Within PET-OMat-S (machine-learned potential), Si5C4Ge [R3m] (remark: doubtful: it includes the strain energy of another functional's geometry) is found to have a formation energy from the elements of 0.5 eV atom⁻¹.